First-principles data

compound & space group & case & functional & remark & mean electron effective mass [electron masses] \\
\hline
NaBiTi2O6 (sodium bismuth titanium oxide) & C2/c & - & GGA-PBEsol & doubtful & 3.56 \\
GaAl4As5 & I-4m2 & -1% uniaxial strain along [110] & HSE & - & 0.32 \\
Sr2NaO2I & R-3m & - & GGA-PBEsol & - & 0.47 \\
CaSbO3 & C2/m & - & DFT-LDA & - & 0.47 \\